Calculated properties

| Compound | Space group | System | Theory | Bader charge of Hf (ground state) [e] | Change in the Bader charge of Hf (from the perfect crystal) [e] |
|---|---|---|---|---|---|
| monoclinic HfO2 | P21/c | interstitial Ni, charge +2, atom: Hf with 7 O at 2.06 to 2.21 Å and 1 Ni at 2.52 Å, 2.5 Å from the defect | r2SCAN | 2.61 | -0.05 |